Mg2Hf2Pt3 [R3m, no. 160], neutral Pt-site vacancy (site 1 of 3), supercell size: 28 atoms, reference: pure elements by r²SCAN -> formation energy 4.1 eV
HgZn2SSe2 [P3m1, no. 156], neutral Hg-on-Zn antisite defect (next to 3 S and 1 Se), supercell size: 24 atoms, reference: pure elements by LDA -> formation energy 1.0 eV